Density: theory against experiment

BaI2·2H2O (C2/c): calculated: r2SCAN+rVV10 4.31 g/cm³; r2SCAN 4.18 g/cm³; HSE06 4.13 g/cm³ | experiment: 4.205 g/cm³
karelianite (V2O3): calculated: SCAN 4.98 g/cm³; r2SCANh 4.96 g/cm³; r2SCAN 4.976 g/cm³; r2SCAN+rVV10 5.07 g/cm³; HSE06 4.95 g/cm³; r2SCAN+U 4.9 g/cm³; PBE 5.095 g/cm³ | experiment: 4.87 g/cm³ (293 K); 4.84 g/cm³; 4.843 g/cm³ (corundum); 5.016 g/cm³ (karelianite, corundum type, X-ray density)
gray Se: calculated: r2SCAN 4.514 g/cm³; r2SCAN+D3(BJ) 4.854 g/cm³; r2SCAN+rVV10 4.88 g/cm³; HSE06+D3 4.436 g/cm³; PBE 4.43 g/cm³; r2SCAN+D3 4.83 g/cm³ | experiment: 4.79 g/cm³ (hexagonal (metallic))
TiS2 (P-3m1): calculated: PBE 2.79 g/cm³; HSE06+D3 3.47 g/cm³; PBE+D3(BJ) 3.458 g/cm³; LDA 3.59 g/cm³; r2SCAN 3.07 g/cm³ | experiment: 3.22 g/cm³ (293 K); 3.21 g/cm³ (polycrystal)
Na2SiO2(OH)2·4H2O (P-1): calculated: r2SCAN+rVV10 1.82 g/cm³ | experiment: 1.749 g/cm³; 1.8 g/cm³; 1.75 g/cm³ (triclinic)
Ca3Al3TaSi2O14 (P321): calculated: r2SCAN 4.02 g/cm³; HSE06 4.006 g/cm³ | experiment: 4.04 g/cm³ (langasite type, single crystal, 298 K)
α-TiO: calculated: r2SCAN+rVV10 4.99 g/cm³; PBEsol 5.08 g/cm³; LDA 5.204 g/cm³; r2SCAN 4.95 g/cm³ | experiment: 4.93 g/cm³ (α, monoclinic, theoretical density)
CaTh(PO4)2 (P21): calculated: r2SCAN 5.28 g/cm³ | experiment: 5.26 g/cm³ (brabantite, calculated from X-ray cell, unheated)
Sr2SiS4 (P21/m): calculated: HSE06 3.183 g/cm³; r2SCAN 3.19 g/cm³; r2SCAN+rVV10 3.26 g/cm³; r2SCANh 3.2 g/cm³ | experiment: 3.18 g/cm³ (monoclinic, direct density measurement)
Cu2ZnSnS4 (I-42m): calculated: PBEsol 4.693 g/cm³; r2SCANh 4.6 g/cm³; HSE06 4.52 g/cm³; r2SCAN+rVV10 4.66 g/cm³; r2SCAN 4.604 g/cm³; PBE 4.46 g/cm³ | experiment: 4.54 g/cm³ (kesterite, powder, measured density, not X-ray, direct density measurement); 4.567 g/cm³ (kesterite, powder, X-ray density, X-ray diffraction)
β-Hg (I4/mmm): calculated: PBEsol 13.84 g/cm³; vdW-DF-cx 13.54 g/cm³ | experiment: 14.77 g/cm³ (β (tetragonal), 72 K, calculated from lattice constants)
Sm2S3 (Pnma): calculated: LDA 6.272 g/cm³; HSE06+D3 6.06 g/cm³; PBEsol 6.061 g/cm³ | experiment: 5.87 g/cm³ (type A)